DFT results

Within DFT (PBEsol), Ti₂NbAl₅ [P4/mmm, No. 123] is found to have a resistivity ρ at 300 K of 21.4 μΩ-cm. NiAs-type SnCu [P6₃/mmc, No. 194] was studied in DFT (PBEsol), where its resistivity ρ at 300 K equals 5.5 μΩ-cm. fcc Au was studied in DFT (PBEsol), where its resistivity ρ at 300 K equals 2.4 μΩ-cm. In experiments on it, the resistivity is 2.4 μΩ cm (fcc, 293 K). hexagonal WC [P6̄m2, No. 187] (+1.2% uniaxial strain along [0001]) was studied in DFT (PBEsol), where its resistivity ρ at 300 K equals 11.4 μΩ-cm. Experimentally, unstrained WC (δ-WC, hexagonal, P-6m2) has a resistivity of 20 μΩ cm.